First-principles data

At the rev-vdW-DF2 level, WMo$_{5}$ (100) in C2/m, #12 (11.5 Å thin film) shows a vacuum work function of 4.39 eV.

At the DFT (PBE) level, LiPt (11$\bar{2}$0) in P$\bar{6}$m2, #187 (6.9 Å thin film) shows a vacuum work function of 3.65 eV.

At the DFT-LDA level, a slab cut parallel to the (100) plane of ZrGa$_{3}$ (≈10-Å-thick layer) shows a vacuum work function of 4.44 eV.

According to PBE+U, rutile VO$_{2}$ (100) in P4$_{2}$/mnm, #136 (4.6 Å thin film) has a vacuum work function of 5.84 eV. As measured, VO2 (P21/c) has a work function of 4.81 eV.

At the r2SCAN meta-GGA level, a sheet of Hf2P3I3 in Pm (3 layers) (remark: doubtful) shows a vacuum work function of 4.20 eV.

According to DFT (PBE), HfTi$_{2}$N$_{3}$ (110) in I4/mmm, #139 (8.7 Å thin film) has a vacuum work function of 2.42 eV.

At the DFT (PBEsol) level, CsCl-type HfRu (110) (13.6 Å thin film) shows a vacuum work function of 4.36 eV.

At the PBE+D3(BJ) level, a sheet of HfZrTiSe6 in P312 (2 layers) shows a vacuum work function of 5.30 eV.

According to DFT (PBEsol), ZrGe$_{2}$ (010) in Cmcm, #63 (14.9 Å thin film) has a vacuum work function of 4.26 eV.

According to DFT (PBE), the (010) surface of CoNiGeSi in Pmc21 (11.6 Å film) has a vacuum work function of 4.30 eV.

According to rev-vdW-DF2, a slab cut parallel to the (001) plane of NiSi (≈8-Å-thick layer) has a vacuum work function of 4.70 eV.

At the HSE06 hybrid DFT level, a slab cut parallel to the (100) plane of TiSe (≈10-Å-thick layer) (remark: doubtful: this k-mesh is coarse for a metal) shows a vacuum work function of 4.76 eV.

According to PBE+D3(BJ), a 2D slab of ScNbS$_{4}$ in P2/m, #10 (3-layer slab) has a vacuum work function of 6.10 eV.

According to DFT (PBE), AuCu I (110) (8.2 Å thin film) has a vacuum work function of 4.89 eV.

According to DFT (PBE), α-ThSi2-type LaSi$_{2}$ (100) in I4$_{1}$/amd, #141 (6.4 Å thin film) has a vacuum work function of 3.57 eV.

According to DFT (PBE), the (010) surface of Ta2WCN2 in Amm2 (9.2 Å film) has a vacuum work function of 4.44 eV.